compound, symmetry, system, method, remark, integrated spin density summed over all N sites [electrons], integrated spin density summed over all O sites [electrons], integrated spin density summed over all Si sites [electrons], integrated spin density summed over all Zr sites [electrons]
ZrSiO4, I41/amd, "N on O's site next to N on O's site, charge -1, spin 1/2, about C1 symmetry", DD-PBE0 on HSE06 geometries, this charge is never the stable one, 0.91, 0.08, 0.01, -0.01